DFT results

RPA@r2SCAN gives Hf4InAl (Cmmm) a formation energy of -0.20 eV per atom. MS-B86bl gives Ag2GeS3 (Cmc2_1) (remark: doubtful: it includes the strain energy of another functional's geometry) a formation energy of -0.14 eV per atom. As measured, it has a formation enthalpy of -198 kJ/mol (298 K, EMF). rev-vdW-DF2 gives PdPbS4 (P2/m) a formation energy of -0.23 eV per atom. r2SCAN+D3(BJ)-ATM gives C8H6N2O2Se4 (P-1) a formation energy of -0.10 eV per atom.